At the r²SCAN level, a Ga atom (bonded to 4 O at 1.81 to 1.93 Å) in amorphous gallium-zinc oxide (5:1 Ga:Zn) (defect-free, quenched sample 4) (remark: such values missed their lab check; a learned potential made the glass) shows a ⁷¹Ga quadrupolar coupling constant C_Q of 19.7 MHz and a ηQ of 0.13.

According to r2SCAN + one-dimensional multiphonon theory with HSE06 coupling, the W-vacancy pair (WIn–VGa) in InGaZnO4 (P2/m) (with its cations ordered, on the In site with 6 O neighbours at a mean 2.19 Å, net spin 0 μB at charge 0 and 1 μB at charge -1, in a metastable form at charge 0) (remark: the same atoms are lower as another defect; one charge would lose its carrier to a band; other routes probably dominate; such values missed their lab check badly, and real capture can be far faster) has a σp (direct multiphonon, 300 K, q = -1) of 6.7e-20 cm².

According to rev-vdW-DF2, the band of the rock of CH3 bonded to three Mo (the higher in wavenumber of 2 such; one mode per cell) at the reacting site after the step AlMe3 → AlMe2* + Me* on clean (110) surface of molybdenum (1.1 nm² cell) (remark: such values missed their lab check in r2SCAN+rVV10; the product may have lower forms) has a ν̃_harm of 568 cm-1.

According to harmonic transition-state theory on optB88-vdW//rev-vdW-DF2, dissociation of adsorbed Ir(hfac)(CO)2 into adsorbed Ir(hfac)(CO) and adsorbed CO on Ir(111) carrying 23.0 preadsorbed B atoms per nm² (1.61 nm² cell, hfac: hexafluoroacetylacetonate) (remark: the same calculation in rev-vdW-DF2 missed its lab check on clean surfaces' barriers; the layer has a lower arrangement that the search missed; the surface itself rearranges; the layer rearranges into a higher form than its reference, and a lower one may exist; the search may have missed a lower arrangement of the layer; may be too fast, as any rise to the separated fragments isn't counted) has a log10 of the probability of reaction per surface impingement from the gas at 300 °C of 0.0.

At the PBEsol ΔSCF on r2SCAN+rVV10 geometries level, an F atom (bonded to C; F-C 1.35 Å) of intact adsorbed hexafluorobutadiene on fluorinated (-111) face of monoclinic-phase HfO2 carrying 18.3 fluorine atoms per square nanometer (coverage 0.76 per nm²) (remark: not checked against measurements; the surface is metastable, as it has a lower form) shows a F 1s core-level shift relative to F bonded to C in gas-phase C4F6 (heavy-atom neighbor at 1.35 Å) of -0.68 eV.

According to r2SCAN+rVV10 with HSE06 band edges, a Sr atom occupying an As lattice site (SrAs) in monoclinic As2Se3 (P21/c) (on the 4e site with 3 Se neighbours at a mean 2.42 Å, with the pure elements as reservoirs) (remark: not checked against measurements) has a formation energy with the Fermi level at midgap of -3.24 eV and an equilibrium charge state for a mid-gap Fermi level of -1 e.

At the r2SCAN molecular dynamics level, one impact of a neutral 50 eV Ar atom on β-Si3N4(0001) slab functionalized with 6.0 NH2 and 6.0 NH per square nanometre, onto which 5.3 HCl per square nanometre were added (incident along the normal, aimed at a point 0.1 Å from the highest Si atom, on a line that passes 1.22 Å from H 4.1 Å above the top and 0.33 Å from H 3.1 Å above the top, slab at 0 K, at the moment of the greatest force on the projectile) (remark: one trajectory, not a mean) shows a force acting on the projectile of 27.9 eV/Å, a distance r from the incident particle to the nearest H atom of 1.52 Å and a projectile position along the inward surface normal, with the highest host atom as zero of -4.26 Å.

At the HISS level, a Sb atom occupying a Ga lattice site (SbGa) in beta-Ga2O3 (C2/m) (on the Ga site with 6 O neighbours at a mean 2.00 Å, net spin 1 μB at charge +1 and 0 μB at charge 0) (remark: one charge is never the lowest (negative U); such barriers missed their lab check, and real ones can be far lower) shows a Marcus-theory energy barrier to electron capture, initial charge +1 of 0.00 eV.

According to rev-vdW-DF2, the band of the symmetric Ru-C stretch of CH bonded to two C and Ru (mixed with the skeletal bend at Ru bonded to seven C and O; one mode per cell) at the reacting site after the step O-H* + RuCpEt(CO)2 → O-Ru(C5H5)(CO)2* + C2H6 on α-cristobalite SiO2(101) with 4.9 single silanols per nm² (1.6 nm² cell) (remark: not checked against measurements; the product may have lower forms; less sure, as it couples to atoms that were held) has an integrated IR absorption intensity per cell, polarised along the surface normal of 2.8 km/mol.

According to r²SCAN, a Ga atom (bonded to 4 O; 3.05 Å from the defect) at interstitial H (charge -1; as H on metal; nearest metals Ga at 1.9 Å, In at 1.9 Å, Ga at 3.0 Å, Ga at 3.2 Å and Ga at 3.5 Å) in amorphous indium-gallium oxide (1:5 In:Ga) (remark: such values missed their lab check; a learned potential made the glass; usually not the lowest form at this charge) has a ⁷¹Ga quadrupolar coupling constant C_Q of -19.0 MHz and a ηQ of 0.56.

At the HSE06 level, a Ca atom occupying a Si lattice site (CaSi) in 4H-SiC (P63mc) (4H polytype, charge -1, spin 1/2, on the quasi-cubic site of Si, about Cs symmetry, nucleus: Ca with 5 C at 2.23 to 2.95 Å, part of the defect, 2.23 Å from the atom with the most spin) (remark: the isotropic part lacks core polarization) shows a ⁴³Ca Fermi-contact hyperfine constant of -10.2 MHz and an anisotropic ⁴³Ca hyperfine constant b (A∥ = a + 2b) of -8.92 MHz.

At the RPBE on r2SCAN geometries level, one impact of a neutral 80 eV Ar atom on (0001) surface of graphite (incident along the normal, aimed at a point 0.1 Å from the middle of the widest gap between the top atoms, on a line that passes 1.32 Å from C at the top and 1.36 Å from C at the top, slab at 0 K, at the moment of the greatest force on the projectile) (remark: not checked against measurements; one trajectory, not a mean) shows a P.E. w.r.t. the resting slab and a non-interacting projectile of 28.30 eV.

At the optB88-vdW//rev-vdW-DF2 level, the reaction Ni(iPr-dad)2* → Ni(iPr-dad)* + iPr-dad* on Ni/Si-terminated NiSi(111) precovered with 0.6 iPr-dad per nm² (1.54 nm² cell, iPr-dad: 1,4-diisopropyl-1,4-diazabutadiene) (remark: the same calculation in rev-vdW-DF2 missed its lab check on clean surfaces' barriers; the layer rearranges into a higher form than its reference, and a lower one may exist; the clean surface's value is doubtful; DFT didn't follow the whole path; it binds differently on the clean surface) shows an ETS(covered) − ETS(clean), both relative to the gas phase of 0.82 eV.

At the LAK on r2SCAN+rVV10 geometries level, 2H-WS2 (P63/mmc) with F on 6.25% of the S sites (2.3×10²¹ cm⁻³) (bulk layered crystal, periodic array of neutral dopants, at the undoped r2SCAN+rVV10 lattice, site symmetry m, no spin-orbit coupling) (remark: not checked against measurements; another form is close in energy, and other methods may prefer it) shows a dopant-induced VB edge shift (host-core reference) of -0.045 eV, a fraction of spectral weight preserved at the valence band edge of 95 %, a VBM weight on F of 0.6 %, a spin splitting at the top of the valence band (E_minority − E_majority) of 0.050 eV, a host-core-aligned shift of the conduction band minimum (CBM) with doping of -0.016 eV and a band-unfolding weight of the CBM state of 67 %.

According to DD-r2SCAN, the Sc-vacancy pair (ScHf–VO) in ordered Hf0.5Zr0.5O2 (Pc) (on the O site with 2 Hf + 2 Zr neighbours at a mean 2.19 Å, net spin 1 μB at charge 0 and 0 μB at charge -1, in a metastable form at charge 0) (remark: such values missed their lab check) has a vertical emission energy for radiative electron capture at charge state 0 of 0.91 eV and an optical ionization energy (vertical) for electron detrapping from charge -1 of 2.78 eV.

At the rev-vdW-DF2 level, F in place of one Al atom 2.9 Å below the Al-terminated NiAl(100) surface (F relaxes off the site) (remark: this method missed its lab check on pure metals) shows an energy of segregation from the corresponding site 5.7 Å deep to this site (negative if favorable) of -1.11 eV.

At the DD-PBE0 on HSE06 geometries level, a Mn atom occupying an Al lattice site (MnAl) in corundum (Al2O3) (charge +1, spin 3/2, about C3 symmetry, nucleus: O with 3 Al at 1.88 to 2.02 Å and 1 Mn at 1.92 Å, 1.92 Å from the atom with the most spin, mean of 3 alike) (remark: the sign means little, as η is near 1) shows a ¹⁷O NQCC of -3.49 MHz.

According to detailed balance with unit sticking on optB88-vdW//rev-vdW-DF2, Al(Me-amd)I2 adsorbed on Al/Sc-terminated Al3Sc(111) (Me-amd: N,N'-dimethylacetamidinate) (remark: the same calculation in rev-vdW-DF2 missed its lab check on binding energies; an adsorbate has partly split; some starts fell apart, so it may be short-lived) has a log10 of the desorption rate constant in s⁻¹ at 200 °C of -2.8 and a log10 of the desorption rate constant in s⁻¹ at 300 °C of 0.9.

At the r2SCAN+rVV10 level, a C dangling bond (backed by three Si) near the interface of nitrided SiO2 on the polar faces of 4H-SiC (0.9 Å into the 4H-SiC from interface 2, the C face, (000-1), of 4H-SiC against nitrided SiO2, total charge 0, reaction: C-H + H′2 → C-H′ + HH′) (remark: one path at one site in one model; the same calculation in HSE06 missed its lab check) shows an initial state (IS) energy with the noninteracting neutral passivated defect and H2 gas molecule as the reference of 0.92 eV, a transition-state energy relative to the isolated neutral passivated site and gas-phase H2 of 3.37 eV and an energy of the reaction end point, taking the isolated charge-neutral passivated site plus H2(g) as zero of 0.92 eV.

According to PBEsol, the band of the symmetric Si-Cl stretch of Cl bonded to Si (mixed with the motion of the slab's own bonds; Si-Si stretch of Si bonded to three Cl and Si; the lower in wavenumber of 2 such; one mode per cell) at the reacting site after the step SiCl4(g) → SiCl3* + Cl* (at two bonded surface atoms (bare Si and bare Si)) on otherwise H-passivated (110) surface of Si (1.3 nm² cell) (remark: the product may have lower forms; less sure, as it couples to atoms that were held) has a ν̃_harm of 373 cm-1.

According to HSE06, the Mn-vacancy pair (MnGa–VGa) in wurtzite GaN (charge 0, spin 5/2, about Cs symmetry) (remark: may be spin-contaminated) has a total spin population on the Ga atoms of 0.08 electrons, a total spin population on the Mn atoms of 3.19 electrons and a total spin population on the N atoms of 1.73 electrons.

According to r2SCAN molecular dynamics, one impact of a neutral 25 eV Cl atom on bare Ru(0001) (incident along the normal, aimed at a point 0.1 Å from the highest Ru atom, on a line that passes 0.10 Å from Ru at the top and 1.48 Å from Ru 2.0 Å below the top, slab at 0 K) (remark: one trajectory, not a mean) has a total kinetic energy of the atoms remaining at the end of the 704 fs trajectory of 5.01 eV, a potential energy change at the end of the simulation (704 fs) of 4.06 eV and an energy dissipated by the damping representing the surrounding solid by the end of the 704 fs run of 10.52 eV.

According to rev-vdW-DF2 + harmonic transition-state theory, inward diffusion of H at the Si/Ti-terminated C54-TiSi2(131) surface (axes a < b < c, the most weakly bound atom of an adsorbed layer of 9.5 H atoms/nm² (7 per cell), with the others left on the surface, from its most stable site up to 2.15 Å deep to that 2.15 to 4.3 Å deep, no tunneling) (remark: not checked against measurements) has a log₁₀ rate constant (s⁻¹) at 200 °C of 7.7, a log₁₀ rate constant (s⁻¹) at 300 °C of 8.6 and a log₁₀ rate constant (s⁻¹) at 400 °C of 9.3.

According to harmonic transition-state theory on rev-vdW-DF2, RhCl(CO)2* → RhCl(CO)* + CO* on Rh(211) with 7.5 CO/nm² preadsorbed (1.07 nm² cell) (remark: this method missed its lab check on clean surfaces' barriers; the saddle has no imaginary mode on a rigid slab; any barrier to entering the layer is left out; the saddle is mainly another motion than the bond's breaking; may be too fast, as any rise to the separated fragments isn't counted) has a log10(sr) at 300 °C, with sr the reactive sticking coefficient without blocking by the layer of 0.0.

According to r²SCAN, a Zn atom (bonded to 4 O; 2.36 Å from the defect) at interstitial H (charge +1; as a hydroxyl; nearest metals Zn at 2.4 Å, Zn at 2.5 Å, In at 2.5 Å, Ga at 2.7 Å and In at 2.7 Å) in amorphous In-Ga-Zn-O (In:Ga:Zn = 2:1:3) (remark: such values missed their lab check; a learned potential made the glass; includes a lasting rearrangement of the glass) has a zinc-67 quadrupolar coupling C_Q of -20.6 MHz and a ηQ of 0.38.

At the CCSD(T)//ωB97X-D3(BJ) level, the gas-phase ion-pair formation e⁻ + ZrCl3(NMe2) → ZrCl3⁻ + NMe2⁺ (rearranged) + e⁻ (remark: not checked against measurements; a ground state's spin is unsure) shows a 0 K thermochemical threshold energy of 8.27 eV.

At the rev-vdW-DF2 level, SiFN(CH3)2* → N(CH3)2* + SiF* on Si/Ti-terminated Ti5Si3(0001) (remark: the program warned about an electronic state) shows a length of the breaking N-Si bond in the transition state of 3.30 Å, a ν_imag of the transition state (magnitude, slab frozen) of 125 cm-1, a net atomic Bader charges summed over the adsorbate in the transition state of -1.29 e and a change in forward activation energy on including zero-point energy of -0.07 eV.

According to PBEsol on r2SCAN geometries, Fe substituting for Os at the I2 intrinsic stacking fault on (0001) in Os (P63/mmc) (remark: not checked against measurements; this method finds another magnetic state) has a segregation energy at the site closest to the fault plane (negative = bound) of 0.022 eV.

According to r2SCAN + one-dimensional multiphonon theory with HSE06 coupling, a vanadium atom occupying a Zr lattice site in monoclinic ZrO2 (net spin 0 μB at charge +1 and 1 μB at charge 0) (remark: from an extrapolated curve; other routes probably dominate; such values missed their lab check badly, and real capture can be far faster) has a direct multiphonon electron capture cross-section at 300 K, charge state +1 of 4.9e-21 cm².

According to HSE06 on r2SCAN geometries, an In atom (bonded to 5 O; 3.17 Å from the defect) at interstitial H (charge -1; as H on metal; nearest metals In at 1.8 Å, Zn at 2.2 Å, In at 2.8 Å, In at 3.2 Å and In at 3.2 Å) in amorphous In-Ga-Zn oxide (In:Ga:Zn = 10:1:1) (remark: such values missed their lab check, which had only other elements; a learned potential made the glass; usually not the lowest form at this charge; includes a lasting rearrangement of the glass) has a ¹¹⁵In NQCC (C_Q) of 254 MHz.

At the r2SCAN ΔSCF on HSE06 geometries level, an O atom (bonded to 1 P at 1.59 Å and 1 Si at 1.60 Å with an angle of 159°; bonded to the added P; 3.9 Å into the amorphous SiO2 from the interface) at a Si dangling bond (backed by three O) with P in place of the Si (charge 0; 4.3 Å into the amorphous SiO2 from the interface) in a stack of SiO2 on Si0.75Ge0.25(110) biaxially strained to the Si lattice constant (remark: atoms' shifts narrowly missed their lab check; one small model of the interface) shows an O 1s core-level shift (CLS) referenced to the same atom in the defect-free cell of 0.01 eV.

According to PBEsol, a single Sn adatom at a close-packed step on vicinal Cu(100) has an adsorption energy difference between the foot of the step and the terrace (step minus terrace, negative if the step is favored) of -0.429 eV.